Computed values

r2SCAN+rVV10 run on bilayer of α-In2Se3-type Ga2Se3 (fourfold side down) on α-In2Se3-type Ga2Se3 (fourfold side up) with its upper layer shifted 5/12 of the cell's long diagonal from AcBbA AbBcA stacking, sites lettered from the bottom, anions in capitals, AcBbA BcCaB is at 1/3 (remark: not checked against measurements) finished: energy relative to AcBbA BcCaB stacking = 8.03 meV per unit cell, interlayer spacing between the facing atomic planes = 3.361 Å, electrostatic potential step (vacuum above minus below) = -13.3 mV
LDA run on bilayer of α-In2Se3 (fourfold side down) on α-In2Se3 (fourfold side up) in AcBbA AbBcA stacking, under -1% biaxial strain, stacking listed bottom to top, anions in uppercase (remark: not checked against measurements; a layer's own planes slip at some shifts, so it may keep its form only by symmetry) finished: energy relative to AcBbA BcCaB stacking = 79.78 meV per unit cell, interlayer spacing between the facing atomic planes = 3.737 Å
LDA run on bilayer of α-In2Se3-type Ga2S3 (fourfold side down) on α-In2Se3-type Ga2S3 (fourfold side up) midway between AcBbA BcCaB and AcBbA CaAbC stacking, stacking listed bottom to top, anions in uppercase (remark: not checked against measurements) finished: energy relative to AcBbA BcCaB stacking = 13.92 meV per unit cell, interlayer spacing between the facing atomic planes = 3.160 Å